Within DFT (r2SCAN), the (101) facet of tetragonal Co2TaAl intermetallic [P4/mmm, No. 123] is found to have a work function of 4.04 eV.
hexagonal tantalum zinc nitride Ta3Zn2N2 [P6_3/mmc, No. 194] was studied in DFT (r2SCAN), where its formation energy equals -0.67 eV per atom.
monoclinic strontium rhodium oxide Sr5Rh16O32 [P2/m, No. 10] was studied in DFT (r2SCAN), where its volume equals 13.9 Å³ per atom.
trigonal ScGeSe3 [P-31m, No. 162] was studied in DD-RSH-CAM with spin-orbit coupling, where its calculated excess of the least direct gap over the band gap by DD-RSH-CAM equals 0.02 eV.
triclinic silver vanadium fluoride AgV2F7 [P-1, No. 2] was studied in DFT (r2SCAN), where its volume equals 14.7 Å³ per atom.
Within DFT (r2SCAN), trigonal bismuth platinum telluride BiPtTe [P3m1, No. 156] is found to have a volume of 26.6 Å³ per atom.
Within r²SCAN+U, monoclinic BaMn(PO4)2 [C2/m, No. 12] is found to have a density of 4.05 g/cm³ and an energy above competing phases of -35 meV/atom.
Within r²SCAN+rVV10, monoclinic ZnInAsTe [Cc, No. 9] is found to have a shear modulus of 26 GPa and a Young's modulus of 67 GPa.